Compound & Space group & Case & Theory & Remark & Calculated VBM–CBM gap [eV] \\
\hline
ZnNiBaAs2 & I-4m2 & - & HSE & - & 0.00 \\
Zn8Ag2Ir (001) surface & Immm & 17.0 Å slab & MVS & - & 0.00 \\
BaAgGa3 & I4mm & - & HSEsol & - & 0.00 \\
Al2Zr3O (001) surface & P4132 & 5.5 Å slab & HSE & doubtful: the gap is so narrow that the bands may be crossed or inverted & 0.12 \\